First-principles data

SCAN+rVV10 predicts that BaMg3Te4 (space group Pm-3m) (remark: doubtful: the cell and its end members may not have kept one structure) has an energy of mixing from BaTe and MgTe in the Fm-3m structure of 247.1 meV/atom.